Simulation summary

## Ge₃Te₂Se (#156)
DFT (r2SCAN) results
formation energy per atom: -0.1 eV atom⁻¹

## ordered CaSn₀.₅Ge₀.₅O₃ (#225)
DFT (r2SCAN) results
density: 5.26 g cm⁻³
cohesive energy per atom: 5.21 eV atom⁻¹

## 2H-molybdenum sulfoselenide
derived from a calculation of masses (PBEsol's bands fitted to HSE06's, with spin-orbit coupling) results
HSE06 limited electron DOS mass: 1.77 m₀

## sodium tin phosphide (NaSnP) (#186)
vdW-DF3-opt2 results
cell volume per atom: 25 Å^3/atom

## hexagonal lanthanum oxysulphide
hybrid DFT (HSE06) results
static εr: 16

## cesium molybdenum telluride (CsMo₃Te₃) (#176)
r2SCAN+rVV10 results
formation energy per atom: -0.6 eV atom⁻¹

## RbNa₃HF₃ (#221)
DFT (r2SCAN) results
cell volume per atom: 16 Å^3/atom

## Ti-Pd-Pt compound TiPd₂Pt (#139)
DFT (r2SCAN) results
formation energy per atom: -0.8 eV atom⁻¹

## cesium lutetium hafnium sulfide (Cs₃Lu₃Hf₂S₁₀) (#8)
DFT (r2SCAN) results
high-frequency dielectric constant ε∞: 4.74

## Pd-Cu-Be compound PdCuBe₂ (#123)
linear response in PBEsol results
dimensionless e-ph coupling constant: 0.36

## In₃AsSe₃ (#8)
DFT (r2SCAN) results
ion-clamped dielectric constant (r²SCAN): 8.29

## tantalum dioxide chloride (TaO₂Cl) (#63)
DFT (r2SCAN) results
computed Eg: 2.8 eV